Calculations on the Zr4NiS8 (100) surface (space group C2/m) (12.5 Å thick) with DFT-HSE06 yield a calculated VBM–CBM gap of 0.00 eV.

With HSE12s, we obtain for the Co3Zn (11-20) surface (space group P-6m2) (7.5 Å thick) a calculated VBM–CBM gap of 0.00 eV.

Calculations on a thin film exposing the (0001) face of hafnium disilicide (HfSi2) (ca. 11 Å thick, outermost hafnium exchanged for zirconium) with HSEsol yield a calculated VBM–CBM gap of 0.00 eV.

Calculations on the (010) surface of AuTe2Cl (space group Cm) (8.0 Å film) with DFT-HSE06 yield a calculated VBM–CBM gap of 0.57 eV.

With r²SCAN+rVV10, we obtain for the (110) surface of β-Co2As2O7 (space group C2/m) (9.9 Å film) a calculated VBM–CBM gap of 1.48 eV.

With vdW-DF-C09, we obtain for beta-lead monoxide a calculated VBM–CBM gap of 1.97 eV. Experimentally, it has a band gap of 2.7 eV (orthorhombic, indirect).

Calculations on a (10-10) film of RuB (about 12 Å thick, with P for the outermost B) with DFT-r2SCAN yield a calculated VBM–CBM gap of 0.00 eV.

With DFT-HSE06, we obtain for the AgCdInSe3 (010) surface (space group Cm) (6.4 Å thick) a calculated VBM–CBM gap of 1.96 eV.

Calculations on the ScCo (110) surface (space group Pm-3m) (13.0 Å thick) with DFT-HSE06 yield a calculated VBM–CBM gap of 0.00 eV. When bulk ScCo (CsCl type, Pm-3m) is measured, the band gap is 0 eV (a metal, no gap).

Calculations on the alpha-sodium monouranate (100) surface (8.5 Å thick) with DFT-HSE06 yield a calculated VBM–CBM gap of 3.59 eV.

Calculations on TiAl2 (space group Pmmn) with DFT-HSE06 yield a calculated VBM–CBM gap of 0.00 eV.

With DFT-HSE06, we obtain for the (110) surface of ZrAuGa (space group F-43m) (4.4 Å film) a calculated VBM–CBM gap of 0.20 eV.

Calculations on the (110) surface of Ti4MoCo3 (space group P4/mmm) (6.4 Å film) with vdW-DF-C09 yield a calculated VBM–CBM gap of 0.00 eV.

With HSEsol, we obtain for the CaMg3Zn (001) surface (space group P2_1/m) (7.8 Å thick) a calculated VBM–CBM gap of 0.00 eV.

Calculations on a (100) slab of ditantalum silicide (Ta2Si) (space group I4/mcm) (15.3 Å thick) with r²SCAN+SOC yield a calculated VBM–CBM gap of 0.00 eV. In the lab, bulk Ta2Si (I4/mcm) shows a band gap of 0 eV (metallic, no gap).

Calculations on the Pb3SnS2Se2 (110) surface (space group P4/mmm) (14.9 Å thick) with MGGAC yield a calculated VBM–CBM gap of 0.55 eV.